First-principles data

Crystal; Space group; System; Theory; Remark; Work function Φ [eV]
CdH2; Fm-3m; (111) surface, 14.6 Å film; GGA-PBEsol; doubtful: the cells may differ in a second way, such as a distortion that only some of them made, so their differences needn't come from the stated change; 4.3
R8 Sn; R-3; (11-20) surface, 18.3 Å film, hydrogen-capped; GGA-PBEsol; -; 4.4